Calculated properties

According to ωB97X-D3(BJ), the ZrCl₄ + CH₃SH → Zr(CH₃S)Cl₃ + HCl TS (protolysis, gas phase) (singlet PES) has a Zr-Cl distance (breaking bond) of 2.79 angstrom, a Mayer bond order (MBO) of the Zr–Cl bond being broken of 0.42, a H-S distance (breaking bond) of 1.89 angstrom, a Mayer bond order (MBO) of the H–S bond being broken of 0.24, a r(Zr–S) for the bond being formed of 2.49 angstrom and a MBO of the forming Zr–S bond of 0.89.

At the ωB97X-D3(BJ) level, the homogeneous gas-phase protolytic reaction between ZrClI₃ and HI producing ZrI₄ and HCl shows a bond length r(Zr–Cl) (reactant 1, reacting bond) of 2.31 angstrom, a Mayer bond order of the first reactant's reacting zirconium–chlorine bond of 1.15, a net charge on the Zr atom in reactant 1 by Hirshfeld partitioning of 0.41 e, a separation between the H and I atoms of the second reactant's reacting bond of 1.61 angstrom and a Mayer bond order of the second reactant's reacting hydrogen–iodine bond of 0.99.